DFT results

tetragonal molybdenum disilicide (MoSi2) in I4/mmm, tetragonal, hydrogen trapped by the silicon vacancy, H next to 1 Mo and 4 Si by DFT-r2SCAN => closest H-Mo contact 1.76 Å, closest H-Si contact 2.26 Å, H–vacancy distance (vacancy on the nearest ideal Si site) 0.89 Å
amorphous In-Zn oxide (In:Zn = 1:2), O atom (bonded to 2 In and 2 Zn; 2.72 Å from the defect) at an O vacancy with one H 3.9 Å away (charge -1; as H on metal; the missing O was bonded to 1 In and 3 Zn; the metals nearest to the vacant site are In at 1.7 Å, Zn at 1.8 Å, In at 2.4 Å, In at 2.5 Å and Zn at 3.2 Å) by DFT-r2SCAN (remark: such values missed their lab check; a learned potential made the glass; it may ionize in a larger cell; metals trap two of the electrons, and in HSE06 such forms are almost never as stable as charge +1; includes a lasting rearrangement of the glass) => ¹⁷O quadrupolar coupling constant C_Q 2.46 MHz, EFG asymmetry parameter η 0.26
Sn substituting for Al at the Σ3 (111)[1-10] symmetric tilt grain boundary in CsCl-type RhAl, one solute atom per 0.61 nm² by DFT-r2SCAN (remark: not checked against measurements) => E_seg at the most stable segregation site, relative to a substitutional site in bulk RhAl (negative if bound) -0.78 eV
amorphous Al2O3/bixbyite In2O3(001) heterostructure containing a near-interface C_O center with extra H, 0.4 Å into the amorphous Al2O3 from interface 1 by DFT-r2SCAN (remark: one site in one model; shallow levels aren't counted; the passivant doesn't stay bonded at the defect; a nearby site is lower; a lower state of another sort isn't counted; includes a wider rearrangement of the stack; its depth differs with its charge) => stable charge state with the Fermi level at the valence band maximum of bixbyite In2O3 7 e, thermodynamically stable charge state q at E_F = E_c of bixbyite In2O3 5 e